O_i near the a-Al<sub>2</sub>O<sub>3</sub>/a-InGaZnO<sub>4</sub> interface, 0.8 Å into the amorphous InGaZnO4 from interface 1, bonded to 1 O at charge +2, bonded to 1 Al + 1 Ga + 1 Zn at charge -2, Fermi level at the VBM of amorphous InGaZnO4, against O2 molecules; r2SCAN (remark: one site in one model; not checked against measurements); E<sub>f</sub> (q = +2) -0.21 eV; E<sub>f</sub> (q = +1) 0.06 eV; E<sub>f</sub> (q = 0) 0.78 eV
CHCHCCHCH/θ-CuAl<sub>2</sub>(001) (Al-terminated); rev-vdW-DF2 (remark: this method missed its lab check); formation energy w.r.t. CH<sub>4</sub>(g) + H<sub>2</sub>(g) 5.29 eV
CH<sub>2</sub>NH<sub>2</sub> on Ni/Si-terminated NiSi(111); RPBE//rev-vdW-DF2 (remark: the same calculation in rev-vdW-DF2 missed its lab check); E<sub>f</sub> [CH<sub>4</sub>(g)/NH<sub>3</sub>(g)/H<sub>2</sub>(g) reference] 0.72 eV
N_O defect in a-In-Ga-O (In/Ga = 3/1), O site, d(O–Ga) = 1.93, 1.93 Å and d(O–In) = 2.13 Å in the pristine structure, E<sub>F</sub> = E<sub>CBM</sub>, chemical potentials from ½N<sub>2</sub> and ½O<sub>2</sub>; DD-PBE0 (remark: a learned potential made the glass; not checked against measurements, and a related check on crystals missed; a single hole may be bound too weakly; one site in one model); E<sub>f</sub> (q = 0) 4.52 eV
O vacancy close to the Si(001)/HfO<sub>2</sub> interface, 5.3 Å into the amorphous HfO2 from interface 1, the upper (001) face of Si against HfO2, at a site bonded to 3 Hf, Fermi level at the VBM of Si, against O2 molecules; HSE06 (remark: one site in one model; not checked against measurements); E<sub>f</sub> (q = +1) 4.65 eV; E<sub>f</sub> (q = 0) 6.31 eV
atomic iridium on the Ir(211) surface precovered with boron at 16.4 atoms/nm², surface cell area 1.09 nm²; r²SCAN+rVV10//rev-vdW-DF2 (remark: the same calculation in rev-vdW-DF2 missed its lab check on clean surfaces; the surface itself rearranges; an adsorbed state may be short-lived); formation energy referenced to solid Ir -0.19 eV; ΔΔE_ads vs. clean surface (positive = weaker binding) -0.70 eV
CH<sub>3</sub>CHCHC on the (211) surface of rhodium; r²SCAN+rVV10//rev-vdW-DF2 (remark: the same calculation in rev-vdW-DF2 missed its lab check; the slab's lower magnetic state isn't used); formation energy w.r.t. CH<sub>4</sub>(g) + H<sub>2</sub>(g) 2.76 eV
NH-precovered Mo(110) (12.5 NH per nm²) with adsorbed NH<sub>2</sub>NH, surface cell area 1.12 nm²; r²SCAN+rVV10//rev-vdW-DF2 (remark: the same calculation in rev-vdW-DF2 missed its lab check on clean surfaces); formation energy w.r.t. NH<sub>3</sub>(g) + H<sub>2</sub>(g) 1.12 eV; ΔΔE_ads vs. clean surface (positive = weaker binding) 1.47 eV